Simulation summary

We ran PET-MAD-S 1.6 (machine-learned potential) on monoclinic Y2Pd3AuZn10 (Cm, no. 8) (remark: doubtful: the cell and its end members may not have kept one structure) and found that its energy of mixing from YAu2Zn5 and YPd2Zn5 in the Immm structure is 1.269 meV/atom.